gaseous CrO2F2 in the saturated vapor over solid CrO2F2, layered structure, space group P21/c, 4 formula units per primitive cell by r2SCAN-D4//rev-vdW-DF2 (remark: the same calculation in rev-vdW-DF2 missed its lab check on differences between like compounds; melting and decomposition are ignored; the volume may be wrong, to judge by measurements; the crystal's bond lengths may be wrong, to judge by measurements) => amount fraction at the temperature at which the equilibrium vapour pressure is 1 Torr 1
gaseous Rh4F20 in the saturated vapor over solid Rh4F20, molecular crystal, space group P21/c, 2 formula units per primitive cell by r2SCAN-D4//rev-vdW-DF2 (remark: the same calculation in rev-vdW-DF2 missed its lab check on differences between like compounds; melting and decomposition are ignored; the crystal's vibrations may need more k-points; a free molecule has an imaginary mode; a free molecule's electronic state is unsure) => amount fraction at the temperature at which the equilibrium vapour pressure is 1 Torr 1
gaseous NbOCl3 in the saturated vapor over solid NbOCl3, chain polymer in P$\bar{4}$21m, Z(primitive) = 4 by PBE0-D4//rev-vdW-DF2 (remark: the same calculation in rev-vdW-DF2 missed its lab check on differences between like compounds; melting and decomposition are ignored; the crystal's vibrations may need more k-points) => amount fraction at the temperature at which the equilibrium vapour pressure is 1 Torr 1
gaseous Ga2(C8H15N2)2(Et)4 in the saturated vapor over solid Ga2(C8H15N2)2(Et)4 (C8H15N2 has SMILES CCC(C)N=C1CCC[N-]1), molecular crystal, SG P21/c, 2 f.u./primitive cell, hypothetical packing modeled on the Al analog by r2SCAN+rVV10//rev-vdW-DF2 (remark: the same calculation in rev-vdW-DF2 missed its lab check on differences between like compounds; melting and decomposition are ignored) => amount fraction at the temperature at which the equilibrium vapour pressure is 1 Torr 1.7e-05
gaseous GaCl2H in the saturated vapor over solid Ga2Cl4H2, molecular crystal, space group C2/c, Z = 2 in the primitive cell by r2SCAN+rVV10//rev-vdW-DF2 (remark: the same calculation in rev-vdW-DF2 missed its lab check on differences between like compounds; melting and decomposition are ignored; a very soft mode may overstate the entropy and pressure) => amount fraction at the temperature at which the equilibrium vapour pressure is 1 Torr 0.00075
gaseous GaC9H19N2 in the saturated vapor over solid Ga2(C7H13N2)2(Me)4 (C7H13N2 has SMILES CC(C)[N-]C1=NCCC1), molecular crystal, SG P21/c, 2 f.u./primitive cell, hypothetical packing modeled on the Al analog by r2SCAN+rVV10//rev-vdW-DF2 (remark: the same calculation in rev-vdW-DF2 missed its lab check on differences between like compounds; melting and decomposition are ignored) => amount fraction at the temperature at which the equilibrium vapour pressure is 1 Torr 1
gaseous Al2(C7H13N2)2(Me)4 in the saturated vapor over solid Al2(C7H13N2)2(Me)4 (C7H13N2 has SMILES CC(C)[N-]C1=NCCC1), molecular crystal, space group P21/c, Z = 2 in the primitive cell by PBE0-D4//rev-vdW-DF2 (remark: the same calculation in rev-vdW-DF2 missed its lab check on differences between like compounds; melting and decomposition are ignored; this method overstates metal-organics' vapor pressures, on average over tenfold) => amount fraction at the temperature at which the equilibrium vapour pressure is 1 Torr 0.025
gaseous In2Br6 in the saturated vapor over solid InBr3, layered C2/m structure, 2 f.u. per primitive cell by r2SCAN+rVV10//rev-vdW-DF2 (remark: the same calculation in rev-vdW-DF2 missed its lab check on differences between like compounds; melting and decomposition are ignored; the volume may be wrong, to judge by measurements) => amount fraction at the temperature at which the equilibrium vapour pressure is 1 Torr 0.49
gaseous MoCl5 in the saturated vapor over solid Mo2Cl10, molecular crystal, space group C2/m, Z = 3 in the primitive cell by r2SCAN+rVV10//rev-vdW-DF2 (remark: the same calculation in rev-vdW-DF2 missed its lab check on differences between like compounds; melting and decomposition are ignored; the crystal's vibrations may need more k-points; the crystal's electronic state is unsure) => amount fraction at the temperature at which the equilibrium vapour pressure is 1 Torr 1
gaseous AlC6H16N in the saturated vapor over solid Al2(NiPr2)2H4, molecular crystal, space group C2/c, Z = 2 in the primitive cell by rev-vdW-DF2 (remark: this method missed its lab check on differences between like compounds; melting and decomposition are ignored; this method overstates metal-organics' vapor pressures, on average over tenfold; a very soft mode may overstate the entropy and pressure; this functional's sublimation energies depend on the pseudopotentials) => amount fraction at the temperature at which the equilibrium vapour pressure is 1 Torr 0.0028
gaseous Bi2I6 in the saturated vapor over solid BiI3, layered R$\bar{3}$ structure, 2 f.u. per primitive cell by r2SCAN+rVV10//rev-vdW-DF2 (remark: the same calculation in rev-vdW-DF2 missed its lab check on differences between like compounds; melting and decomposition are ignored) => amount fraction at the temperature at which the equilibrium vapour pressure is 1 Torr 1.5e-05
gaseous Sn2C6H20O2 in the saturated vapor over solid Sn(Me)3(OH), chain structure, space group P21, an ordered model of a disordered crystal by rev-vdW-DF2 (remark: this method missed its lab check on differences between like compounds; melting and decomposition are ignored; this method overstates metal-organics' vapor pressures, on average over tenfold; this functional's sublimation energies depend on the pseudopotentials) => amount fraction at the temperature at which the equilibrium vapour pressure is 1 Torr 1.6e-07
gaseous Al2(C6H11O)2Cl4 in the saturated vapor over solid Al2(C6H11O)2Cl4 (C6H11O has SMILES [O-]C1CCCCC1), molecular solid crystallizing in P$\bar{1}$, primitive cell containing 1 formula unit by rev-vdW-DF2 (remark: this method missed its lab check on differences between like compounds; melting and decomposition are ignored; this method overstates metal-organics' vapor pressures, on average over tenfold; this functional's sublimation energies depend on the pseudopotentials) => amount fraction at the temperature at which the equilibrium vapour pressure is 1 Torr 1
gaseous CdI2 in the saturated vapor over solid CdI2, layered structure, space group P-3m1, 1 formula unit per primitive cell by r2SCAN-D4//rev-vdW-DF2 (remark: the same calculation in rev-vdW-DF2 missed its lab check on differences between like compounds; melting and decomposition are ignored) => amount fraction at the temperature at which the equilibrium vapour pressure is 1 Torr 0.97
gaseous Ta2Cl10 in the saturated vapor over solid Ta2Cl10, molecular crystal, space group C2/m, Z = 3 in the primitive cell by r2SCAN-D4//rev-vdW-DF2 (remark: the same calculation in rev-vdW-DF2 missed its lab check on differences between like compounds; melting and decomposition are ignored) => amount fraction at the temperature at which the equilibrium vapour pressure is 1 Torr 0.00096
gaseous Al2(OSiMe3)2Cl4 in the saturated vapor over solid Al2(OSiMe3)2Cl4, molecular crystal, space group P21/c, Z = 2 in the primitive cell by rev-vdW-DF2 (remark: this method missed its lab check on differences between like compounds; melting and decomposition are ignored; this method overstates metal-organics' vapor pressures, on average over tenfold; this functional's sublimation energies depend on the pseudopotentials) => amount fraction at the temperature at which the equilibrium vapour pressure is 1 Torr 1
gaseous WCl5 in the saturated vapor over solid W2Cl10, molecular crystal, P$\bar{1}$, Z = 1 per primitive cell, hypothetical packing taken from the Mo analogue by r2SCAN+rVV10//rev-vdW-DF2 (remark: the same calculation in rev-vdW-DF2 missed its lab check on differences between like compounds; melting and decomposition are ignored; the crystal's vibrations may need more k-points; the crystal's electronic state is unsure) => amount fraction at the temperature at which the equilibrium vapour pressure is 1 Torr 1
gaseous Re2(CO)10 in the saturated vapor over solid Re2(CO)10, molecular crystal, space group C2/c, Z = 2 in the primitive cell by rev-vdW-DF2 (remark: this method missed its lab check on differences between like compounds; melting and decomposition are ignored; this method overstates metal-organics' vapor pressures, on average over tenfold; this functional's sublimation energies depend on the pseudopotentials) => amount fraction at the temperature at which the equilibrium vapour pressure is 1 Torr 1
gaseous AlC4Cl2H10NO in the saturated vapor over solid Al2(dmae)2Cl4, molecular crystal, space group P21/c, 2 formula units per primitive cell, hypothetical packing copied from the Ga analogue by rev-vdW-DF2 (remark: this method missed its lab check on differences between like compounds; melting and decomposition are ignored; this method overstates metal-organics' vapor pressures, on average over tenfold; this functional's sublimation energies depend on the pseudopotentials) => amount fraction at the temperature at which the equilibrium vapour pressure is 1 Torr 0.013
gaseous RhC22H38N4 in the saturated vapor over solid Rh2(C11H19N2)4 (C11H19N2 has SMILES CC(C)(C)c1cc(C(C)(C)C)[n-]n1), molecular crystal, space group C2/c, Z = 2 in the primitive cell by PBE0-D4//rev-vdW-DF2 (remark: the same calculation in rev-vdW-DF2 missed its lab check on differences between like compounds; melting and decomposition are ignored; this method overstates metal-organics' vapor pressures, on average over tenfold) => amount fraction at the temperature at which the equilibrium vapour pressure is 1 Torr 5.5e-14
gaseous Cu2C4H6O4 in the saturated vapor over solid Cu(OAc), chain polymer in P21/m, Z(primitive) = 4 by r2SCAN-D4//rev-vdW-DF2 (remark: the same calculation in rev-vdW-DF2 missed its lab check on differences between like compounds; melting and decomposition are ignored; this method overstates metal-organics' vapor pressures, on average over tenfold; a free molecule has an imaginary mode) => amount fraction at the temperature at which the equilibrium vapour pressure is 1 Torr 1
gaseous Al2(C6H12NO)2(Me)4 in the saturated vapor over solid Al2(C6H12NO)2(Me)4 (C6H12NO has SMILES CC([O-])=NC(C)(C)C), molecular crystal, space group C2 by rev-vdW-DF2 (remark: this method missed its lab check on differences between like compounds; melting and decomposition are ignored; this method overstates metal-organics' vapor pressures, on average over tenfold; this functional's sublimation energies depend on the pseudopotentials) => amount fraction at the temperature at which the equilibrium vapour pressure is 1 Torr 0.0037
gaseous Os2(C5HF6N2)2(CO)6 in the saturated vapor over solid Os2(C5HF6N2)2(CO)6 (C5HF6N2 has SMILES FC(F)(F)c1cc(C(F)(F)F)[n-]n1), molecular crystal, space group P$\bar{4}$21m, Z = 2 in the primitive cell by PBE0-D4//rev-vdW-DF2 (remark: the same calculation in rev-vdW-DF2 missed its lab check on differences between like compounds; melting and decomposition are ignored; this method overstates metal-organics' vapor pressures, on average over tenfold) => amount fraction at the temperature at which the equilibrium vapour pressure is 1 Torr 1
gaseous MnC5O5 in the saturated vapor over solid Mn2(CO)10, molecular crystal, space group C2/c, Z = 2 in the primitive cell by PBE0-D4//rev-vdW-DF2 (remark: the same calculation in rev-vdW-DF2 missed its lab check on differences between like compounds; melting and decomposition are ignored; this method overstates metal-organics' vapor pressures, on average over tenfold) => amount fraction at the temperature at which the equilibrium vapour pressure is 1 Torr 2.5e-07